Within DFT (r2SCAN), ErNiAl (space group P-62m, No. 189) is found to have a density ρ of 8.02 g/cc, a signed distance to the hull of all other phases (positive above) of 8 meV atom⁻¹ and an electronic density of states at the Fermi level N(E<sub>F</sub>) of 0.73 per eV per atom.